Computed values

At the LDA level, MgVAsO6 (space group Cm) (remark: doubtful: it includes the strain energy of another functional's geometry) shows an energy of mixing from MgV2O6 and MgAs2O6 in the C2/m structure of -19.98 meV/atom.